First-principles data

Cu1 Sn3 Zr5 (P63/mcm); DFT-LDA; density of states within about 0.4 eV of the Fermi level 0.789 states/eV per atom